Calculated properties

Calculations on a shorted capacitor of tetragonal (P4mm) PbZr0.5Ti0.5O3 (001) between Al(001) electrodes (16 cation planes thick, ending in (Zr,Ti)O2 below and PbO above, ordered alloy, fcc Al strained to fit the film, abrupt single-domain model, polarized toward the top interface, at the interface that the polarization points away from) with r2SCAN+rVV10 (remark: not checked against measurements; an electrode reconstructed) yield an areal density of contacts from the film's Ti to the electrode's Al of 12.6 per nm², a shortest length of contacts from the film's Ti to the electrode's Al of 3.00 Å and a mean length of contacts from the film's Ti to the electrode's Al of 3.06 Å.